Calculated properties

PBEsol predicts that a Ga dopant on an In site in Ag₅In (R32, rhombohedral) (1-in-4 replacement) has a density of states within about 0.4 eV of the Fermi level of 0.265 states/eV per atom.
PET-OMat-S (machine-learned potential) predicts that a Ca dopant on a Sr site in SrAl₄O₇ (C2/c, monoclinic) (1-in-4 replacement) has a substitution energy of 0.2 eV.
WC gives the (110) surface of TiTe4 (P4/mcc) (9.1 Å film) a density of states within about 0.2 eV of the Fermi level of 0.220 states/eV per atom.
PBEsol gives the (100) surface of LaAu2Ag2 (I4/mmm) (10.0 Å film) a computed band gap of 0.0 eV.
GAM gives the (110) facet of β-Sr₂GeN₂ (9.7-Å-thick slab) a computed band gap of 0.5 eV.
PBEsol predicts that Ca substituting for K in K2CuNiF6 (I4/mmm) (1 in 6) has a net spin moment of the cell of 4 μB and a largest spin moment on one atom of 1.492 μB.
r²SCAN gives the (100) facet of MgVGe (P4/nmm, tetragonal) (7.6-Å-thick slab) a work function of 4.3 eV.
HSE06+D3 gives a 2D form of Hf₃TiSe₈ (P2/m, monoclinic) (2L) a cleavage energy of 0.3 J/m².